Formula, Symmetry, System, Method, Remark, Result
system of two uncharged Nb atoms in free space, -, "lowest-lying state found, measured from the free-atom dissociation limit", scalar-relativistic MP2, not checked against measurements, interaction energy (0.5 Å apart) 2468.3 eV; interaction energy (0.6 Å apart) 1372.1 eV; interaction energy (0.7 Å apart) 821.7 eV; interaction energy (0.8 Å apart) 502.4 eV; interaction energy (0.9 Å apart) 303.2 eV; interaction energy (1 Å apart) 180.8 eV
reduced-density amorphous InGaZnO4 (ρ = 5.24 g cm⁻³), -, "Ga atom (neighbours O at 1.87, 1.96, 2.13 and 2.21 Å; nearest metal Zn at 3.02 Å; 1.76 Å from the defect) with the most spin in its sphere at an O vacancy (charge +1; the missing O was bonded to 2 Ga and 1 Zn; nearest metals Ga at 1.8 Å, Zn at 2.1 Å, Ga at 2.5 Å, In at 3.4 Å and In at 3.7 Å)", LAK on r2SCAN geometries, not checked against measurements; a learned potential made the glass; the isotropic part lacks core polarization; this form is never the stable one in HSE06, isotropic ⁶⁹Ga hyperfine coupling 3525 MHz; principal ⁶⁹Ga hyperfine value (smallest in size) 3454 MHz; principal ⁶⁹Ga hyperfine value (middle in size) 3460 MHz; principal ⁶⁹Ga hyperfine value (largest in size) 3663 MHz
zincblende aluminum arsenide, -, interstitial Co, DD-RSH-CAM, this charge state isn't settled, "distance from the Co atom to its nearest neighbour, As (charge +2) 2.49 Å; distance from the Co atom to its nearest neighbour, Al (charge +1) 2.55 Å; distance from the Co atom to its nearest neighbour, Al (charge 0) 2.53 Å"
Sc-doped monoclinic ZrO2 (P21/c) with Sc on 6.25% of cation sites and charge-compensating vacancies on 1.56% of O sites, -, "+2% biaxial strain relative to the polar phase's (111) plane, lowest-energy orientation for this phase, one Zr30Sc2O63 SQS cell", r²SCAN, not checked against measurements, shortest edge of the pseudocubic cell 4.992 Å; middle edge of the pseudocubic cell 5.153 Å; longest edge of the pseudocubic cell 5.348 Å
amorphous indium-zinc oxide (5:1 In:Zn), -, "In atom (bonded to 5 O; to 6 O without the defect; 2.70 Å from the defect) at an O vacancy (charge +2; the missing O was bonded to 3 In and 1 Zn; nearest metals Zn at 2.5 Å, In at 2.6 Å, In at 2.7 Å, In at 2.7 Å and In at 3.0 Å)", r²SCAN, "such values missed their lab check, which had only other elements; a learned potential made the glass", quadrupole coupling C_Q of ¹¹⁵In -207 MHz; field-gradient asymmetry η 0.78
alpha-silicon nitride, -, "Ca substitutional on Si, Wyckoff 6c, CN = 4 (N), d_avg = 1.74 Å", DD-RSH-CAM, -, emission width at 300 K (electron capture at charge -1) 0.75 eV
gaseous CoEt(CO)3, -, name: tricarbonyl(ethyl)cobalt, binary-encounter-Bethe (BEB) theory on Hartree-Fock orbitals with an ωB97M-V threshold, not checked against measurements; its ionization threshold is unsure; Hartree-Fock's electronic state may differ from DFT's, peak total electron-impact ionization cross section 15.7 Å²; electron energy at the peak of the ionization cross section 97 eV
an O vacancy near the interface of amorphous Al2O3 on amorphous In3GaZn2O8, -, "2.2 Å into the amorphous Al2O3 from interface 1, total charge +1, reaction: H in the O vacancy → the vacancy + H on a nearby anion", HISS, "one path at one site in one model; an end point may not be fully relaxed; more than one step, with one saddle converged; the path dips below its start; the reactants have a lower arrangement; not checked against measurements", forward barrier 3.25 eV
"hydroxylated monoclinic HfO2(-111), with 2.3 terminal OH and 2.3 bridging OH per nm²", -, "C atom (in C9H17HfN2; bonded to 3 H and N; one of 4 alike) of the adsorbed product of the step O-H* + HfCp(NMe2)3 → O-Hf(C5H5)(NMe2)2* + HNMe2, coverage 0.76 per nm²", r2SCAN ΔSCF on r2SCAN+rVV10 geometries, "its lab check passed, but had no case like this; the product may have lower forms", "core-level C 1s binding energy (from the vacuum level of the adsorbate-free surface, calibrated to one measured line) 290.23 eV"
"Si0.5Ge0.5(100), with OH on each dimer's Si and H on its Ge, on alternate sides of the row", -, "O atom (in C2H4O2; bonded to H and C; accepting an H bond from O) of reacted acetic acid (inserted into a surface Ge-Si bond), coverage 0.82 per nm²", PBEsol ΔSCF on r2SCAN+rVV10 geometries, not checked against measurements; one random arrangement of the alloy; other products may be lower, core-level O 1s binding-energy shift (relative to O bonded to H and C in gaseous AcOH) -2.56 eV
perovskite SrTiO3 with 3 Ba for Sr in 4 formula units, -, "lowest arrangement found, (110) film clamped to the lattice of SrRuO3, space group Pmm2", DD-PBE0 on r2SCAN+rVV10 geometries, not checked against measurements; for one orientation of the dopants, calculated band gap 3.5 eV
H-covered diamond(111), -, "reaction CH3(g) + H* → CH4(g) (abstraction by a radical) at a surface C atom, 0.88 nm² cell", ωB97M-V//r2SCAN+rVV10, r2SCAN+rVV10 missed its lab check on barriers, "activation barrier (from the adsorbed state) 0.53 eV; transition-state energy (relative to the separated reactants) 0.39 eV; reverse barrier (from the adsorbed products) 0.76 eV; overall barrier (largest rise from any state to a later one, desorption included) 0.53 eV"
otherwise clean Si(001)-2×1 with one C atom occupying the closest equivalent top site that is not bonded to the site, -, "reaction BH2* → BH* + H* (decomposition of an adsorbed fragment; the group's H moves to a surface Si atom that is three or more bonds from its site, and its B atom bonds to a surface Si atom that is bonded to its site) at the two atoms of one dimer (Si-BH2 and Si-H), cell cross-section 2.36 nm² parallel to the surface", r2SCAN+rVV10, the reference surface relaxed to a lower form; the surface rearranged as it relaxed, length of the new H-Si bond in the product 1.49 Å; length of the new B-Si bond in the product 1.98 Å
"a single Rh adatom at a B step (with a triangular microfacet), with W in every second site of its edge, of Rh(111)", -, -, transition-state theory on PBEsol, the same calculation in r2SCAN+rVV10 missed its lab check on barriers; the added element's arrangement is assumed, rate per path of hopping along the step's foot (25 °C) 1.2e-06 s⁻¹; rate per path of hopping along the step's foot (100 °C) 0.0056 s⁻¹; rate per path of hopping along the step's foot (250 °C) 85 s⁻¹; rate per path of hopping along the step's foot (400 °C) 18000 s⁻¹
rhombohedral GeTe (germanium telluride), #160, "polar rhombohedral structure, in tension along [10-10], other stresses relaxed", r²SCAN, -, "transverse strain (perpendicular to the load and to [-12-10], at 1% tensile strain) -0.4 %; transverse strain (perpendicular to the load and to [-12-10], at 1.75% tensile strain) -0.8 %; transverse strain (perpendicular to the load and to [-12-10], at 2.1% tensile strain) -0.7 %"
Ca-Hf co-doped wurtzite AlN with 8.33% Ca and 8.33% Hf on the cation sites, -, "(0001) layer biaxially strained by +1%, one quasi-random Al40Ca4Hf4N48 structure, one polar domain", LDA, the same calculation in r2SCAN+rVV10 missed its lab check, "piezoelectric constant d33,f of a clamped film (along its normal) 8.74 pm/V"